With r2SCAN with HSE06 band edges, we obtain for F vacancy in CsSbF4 [Pbam] (site 4g at 0.11 0.72 0) a number of unpaired electrons in the +1 charge state of 0.00, a number of unpaired electrons in the 0 charge state of 1 and a number of unpaired electrons in the -1 charge state of 0.00. Calculations on a Ce-on-Ti substitution (Ce_Ti) in anatase (titania) with r2SCAN with HSE06 band edges yield a number of unpaired electrons in the +3 charge state of 1, a number of unpaired electrons in the +2 charge state of 0.00, a number of unpaired electrons in the +1 charge state of 1 and a number of unpaired electrons in the 0 charge state of 0.00. Calculations on Nb on Mo's site in Sr2MgMoO6 [I4/m] with r2SCAN with HSE06 band edges yield a number of unpaired electrons in the +1 charge state of 0.00, a number of unpaired electrons in the 0 charge state of 1 and a number of unpaired electrons in the -1 charge state of 0.00. With r2SCAN with HSE06 band edges, we obtain for a N-on-O substitution (N_O) in 2H-silver aluminum oxide a number of unpaired electrons in the 0 charge state of 1 and a number of unpaired electrons in the -1 charge state of 0.00. Calculations on a N-on-Se substitution (N_Se) in bulk Janus 2H-molybdenum sulfide selenide with r2SCAN+rVV10 with HSE06 band edges yield a number of unpaired electrons in the 0 charge state of 1 and a number of unpaired electrons in the -1 charge state of 0.00. Calculations on Li on Cd's site in Mg2Cd3Se5 [I-4m2] (site 4e at 0 0 0.2) with r2SCAN+rVV10 with HSE06 band edges (remark: further charges may be stable) yield a number of unpaired electrons in the 0 charge state of 1 and a number of unpaired electrons in the -1 charge state of 0.00. Calculations on interstitial Al in chalcopyrite InAlAs2 [I-42d] with r2SCAN+rVV10 with HSE06 band edges yield a number of unpaired electrons in the +3 charge state of 0.00, a number of unpaired electrons in the +2 charge state of 1, a number of unpaired electrons in the +1 charge state of 0.00 and a number of unpaired electrons in the 0 charge state of 1. Calculations on a W-on-vanadium substitution (W_V) in IrV₃O₉ [C2/c, no. 15] (8f site at (0.12, 0.1, 0.18)) with r2SCAN with HSE06 band edges (remark: further charges may be stable) yield a number of unpaired electrons in the +1 charge state of 0.00 and a number of unpaired electrons in the 0 charge state of 1. Calculations on a F vacancy defect (v_F) in ZrSnF₆ [P2/c, no. 13] (at (x, y, z) = (0.11, 0.2, 0.03), Wyckoff 4g) with r2SCAN+rVV10 with HSE06 band edges (remark: further charges may be stable) yield a number of unpaired electrons in the +1 charge state of 0.00, a number of unpaired electrons in the 0 charge state of 1 and a number of unpaired electrons in the -1 charge state of 0.00. Calculations on a Fe-on-Te substitution (Fe_Te) in AgAsTeO₆ [P3̄1c, no. 163] with r2SCAN with HSE06 band edges (remark: further charges may be stable) yield a number of unpaired electrons in the -1 charge state of 3. Calculations on a Nb-on-Hf substitution (Nb_Hf) in Ca₂HfZrO₆ [P2₁/c, no. 14] with r2SCAN with HSE06 band edges (remark: further charges may be stable) yield a number of unpaired electrons in the +1 charge state of 0.00, a number of unpaired electrons in the 0 charge state of 1, a number of unpaired electrons in the -1 charge state of 2 and a number of unpaired electrons in the -2 charge state of 3. With r2SCAN with HSE06 band edges, we obtain for Ca vacancy in rhombohedral Ca3SiO5 [R3m] (site 9b at 0.17 0.83 0.78) (remark: The perfect crystal gains by a distortion that a defect or a carrier set off in another calculation, so it is probably unstable at 0 K, and these numbers are for the undistorted form) a number of unpaired electrons in the +1 charge state of 1, a number of unpaired electrons in the 0 charge state of 0.00, a number of unpaired electrons in the -1 charge state of 1 and a number of unpaired electrons in the -2 charge state of 0.00. With r2SCAN with HSE06 band edges, we obtain for a Zr-on-La substitution (Zr_La) in LaCuTeS [P2₁/c, no. 14] (remark: further charges may be stable) a number of unpaired electrons in the +1 charge state of 0.00 and a number of unpaired electrons in the 0 charge state of 1. Calculations on interstitial Cu in TeO3 [R-3c] with r2SCAN with HSE06 band edges (remark: further charges may be stable) yield a number of unpaired electrons in the +3 charge state of 2, a number of unpaired electrons in the +2 charge state of 1 and a number of unpaired electrons in the +1 charge state of 0.00. Calculations on a N vacancy defect (v_N) in C₉H₅CrNO₄ [P2₁/c, no. 14] with r2SCAN+rVV10 with HSE06 band edges yield a number of unpaired electrons in the 0 charge state of 1 and a number of unpaired electrons in the -1 charge state of 0.00. With r2SCAN+rVV10 with HSE06 band edges, we obtain for the As self-interstitial (Asᵢ) in CuAsO₄ [C2/m, no. 12] a number of unpaired electrons in the +5 charge state of 0.00, a number of unpaired electrons in the +4 charge state of 1 and a number of unpaired electrons in the +3 charge state of 0.00.